Computed values

Task: estimate the r2SCAN+D3(BJ)-ATM result for a neutral vacant silver site (VAg) (4-fold site) in silver indium fluoride Ag5InF8 (I-4) (28-atom cell, from the pure elements) (remark: doubtful: it includes the strain energy of another functional's geometry).
Answer: formation energy 1.16 eV

Q: What does DFT (PBEsol) give for CaIn2Te3S (C2)?
A: The formation energy is -0.67 eV per atom.

Task: estimate the r2SCAN meta-GGA result for a (10-10)-oriented surface of HfZr2Ru3 intermetallic (P-3m1) (7.9 Å film).
Answer: calculated band gap 0.00 eV

Q: What does optB88-vdW give for a tantalum-for-hafnium substitution (TaHf) in HfPd4Al3 intermetallic (R-3m) (1 in 4)?
A: The density of states within about 0.4 eV of the Fermi level is 0.472 states/eV per atom.

Q: What does DFT (PBEsol) give for O substituting for F in CsScHgF6 (P312) (16.7% O)?
A: The net spin moment of the cell is 1 μB and the largest spin moment on one atom is 0.783 μB.

Q: What does SevenNet-l3i5 (machine-learned potential) give for the (110) surface of Ta5W3 (P4/mmm) (6.8 Å film)?
A: The surface energy is 2.47 J/m².

Task: estimate the HSE06 hybrid DFT result for a (100) film of FeRh2Ge (about 8 Å thick (on the ordered crystal's own axes)).
Answer: density of states within about 0.2 eV of the Fermi level 0.343 states/eV per atom, spin polarisation near the Fermi level -2.38 % and largest spin moment on one atom 3.644 μB

Task: estimate the DFT-LDA result for the (10-10) surface of Sc3Cu3SiGe2 (P-62m) (11.1 Å film).
Answer: density of states within about 0.2 eV of the Fermi level 0.328 states/eV per atom

Q: What does HSE06 hybrid DFT give for a (101)-oriented surface of Nb5WMn4 intermetallic (P4/mmm) (12.0 Å film)?
A: The calculated band gap is 0.00 eV.

Q: What does DFT (PBEsol) give for a neutral vacant tin site (VSn) in Zr5BSn3 (P63/mcm) (36-atom cell, from the pure elements)?
A: The formation energy is 3.77 eV.

Q: What does MS-PBEl give for a (100)-oriented surface of Hf2Zr3Rh3 intermetallic (Immm) (8.5 Å film) (remark: doubtful: it includes the strain energy of another functional's geometry)?
A: The surface energy is 2.10 J/m².

Q: What does HSE06 hybrid DFT give for a neutral vacant tungsten site (VW) (14-fold site) in HfTa5W6 intermetallic (C2/m) (24-atom cell, from the pure elements) (remark: doubtful: it includes the strain energy of another functional's geometry)?
A: The formation energy is 3.02 eV.

Task: estimate the r2SCAN meta-GGA result for the zirconium ruthenium telluride Zr6RuTe2 (P-62m).
Answer: volume 21.7 Å³ per atom

Q: What does PET-MAD-S 1.6 (machine-learned potential) give for NbW4Mo5 intermetallic (P4/mmm) (remark: without LO-TO splitting)?
A: The highest zone-center phonon frequency is 243 cm⁻¹.

Task: estimate the evGW0@r2SCAN result for a chromium-for-aluminum substitution (CrAl) in strontium aluminum niobium oxide Sr2AlNbO6 (Fm-3m) (1 in 4).
Answer: calculated widest gap near the Fermi level 3.971 eV and calculated gap between filled and empty levels 3.971 eV

Task: estimate the HSE06 hybrid DFT result for a neutral Se-on-S antisite (site 3 of 3) in Pb8S7Se (Cmmm) (32-atom cell).
Answer: calculated widest gap near the Fermi level 0.624 eV and calculated gap between filled and empty levels 0.624 eV